Simulation summary

LAK predicts that ZnHgBeTe3 (space group Cm) (remark: doubtful: it includes the strain energy of another functional's geometry) has a ΔH_f of -0.30 eV per atom.
PBE+D3 gives SnPbBa6O2 (space group P4/mmm) a ΔH_f of -1.42 eV per atom.